With GGA-PBEsol, we obtain for CdHgTeSe in R3m, #160 a mean atomic volume of 31.5 Å³ per atom.